1. ordered ZnS0.5Te0.5 [R3m], (0001) plane strained biaxially by -0.8%: GGA-PBEsol lowest optical phonon at the zone centre (negative if imaginary) 50.43 cm⁻¹
2. Bi2SiZn [P4/mmm]: DFT-LDA density of states within about 0.2 eV of the Fermi level 0.494 states/eV per atom
3. NiPd2PtSi4 [Pm]: GGA-PBEsol density of states within about 0.2 eV of the Fermi level 0.295 states/eV per atom
4. Fe7Ge4 [P-6m2], (11-20) plane strained biaxially by +1%: GGA-PBE density of states within about 0.4 eV of the Fermi level 0.835 states/eV per atom, spin polarisation near the Fermi level -32.33 %, largest spin moment on one atom 2.406 μB, energy relative to the unstrained cell 1.997 meV/atom, mean in-plane stress, positive in tension 2.328 GPa